First-principles data

Calculations on Al_Pt in LaPdPt2Si2 in C2/m, monoclinic (sublattice concentration 1/8) with PBEsol yield an energy of substitution of 1.4 eV.